Compound; Symmetry; Method; Result
Mg-Au-Al compound Mg2Au3Al2; C2/m; r2SCAN meta-GGA; "Au 5d partial density of states at the Fermi level per eV per Au atom 0.069; Al 3p partial density of states at the Fermi level per eV per Al atom 0.42"
Pd-Pt-Ag compound Pd2PtAg5; Pbam; r2SCAN meta-GGA; "Bader partial charge averaged over Pd sites -0.14 e; Bader partial charge averaged over Pt sites -0.38 e; Bader partial charge averaged over Ag sites 0.13 e"